Within MACE-MPA-0 (machine-learned potential), AlGaSb₂ (space group P3m1, #156) is found to have a ΔE (vs. Cm phase) of -1.44 meV atom⁻¹.